DFT results

Within PBEsol, TiIrCu4 (space group F-43m) (+1.2% biaxial strain in the (001) plane) is found to have a volume of 12.5 Å³/atom.
Within PBEsol, Pb3Si4C3 (space group R3m) is found to have a volume of 19.2 Å³/atom.
BeMg3S2Se2 (space group R3m) was studied in PET-OMAD-S (machine-learned potential), where its volume equals 22.0 Å³/atom.
Within SCAN+rVV10, ZrTe5 (space group Cmcm) is found to have a volume of 33.6 Å³/atom.